DFT results

CaMg₄ZnN₄ [P-31m] was studied in r²SCAN, where its ρ_calc equals 3.29 g/cm³, its energy above the convex hull of competing phases equals 177 meV atom⁻¹ and its cohesion energy equals 3.63 eV per atom.
Ti₈N₇ [P-1] was studied in r²SCAN, where its ρ_calc equals 5.28 g/cm³, its energy above the convex hull of competing phases equals 3 meV atom⁻¹, its cohesion energy equals 6.61 eV per atom and its N(E_F) equals 0.41 per eV per atom.
In₃O₄ [Fd-3m] was studied in r²SCAN, where its ρ_calc equals 6.82 g/cm³, its energy above the convex hull of competing phases equals 117 meV atom⁻¹, its cohesion energy equals 4.30 eV per atom and its N(E_F) equals 0.19 per eV per atom.
Within r²SCAN, Zr₂Ta₂SnC₃Sb [P3m1] is found to have a ρ_calc of 9.22 g/cm³, a cohesion energy of 6.85 eV per atom and a N(E_F) of 0.337 per eV per atom.